DFT results

Task: estimate the DFT (LDA) result for 1T-ZrTe2 (+1% uniaxial deformation along [11-20]).
Answer: electronic DOS in a window of about ±0.2 eV centered on the Fermi energy 0.315 states/eV per atom, average Fermi velocity 4.309 10⁵ m/s, strain energy 0.651 meV per atom and uniaxial stress (tension positive) 0.721 GPa

Task: estimate the BLYP result for PdIn2 [I4/mcm] (remark: doubtful).
Answer: electronic DOS in a window of about ±0.2 eV centered on the Fermi energy 0.433 states/eV per atom

Q: What does hybrid DFT (HSE06) give for Nb7Ta2 [C2/m] (biaxially strained by +2% in the (100) plane, cell otherwise fixed)?
A: The electronic DOS in a window of about ±0.2 eV centered on the Fermi energy is 1.200 states/eV per atom, the strain energy is 17.17 meV per atom and the mean in-plane normal stress in the tension-positive convention is 7.260 GPa.

Task: estimate the DFT (r2SCAN) result for Ga3Co4Ge [P4/mmm] (+1% uniaxial deformation along [110]).
Answer: electronic DOS in a window of about ±0.2 eV centered on the Fermi energy 0.390 states/eV per atom, spin polarisation in the vicinity of the Fermi level 26.63 %, max. atomic spin moment ms 0.780 μ_B, strain energy 0.751 meV per atom and uniaxial stress (tension positive) 2.018 GPa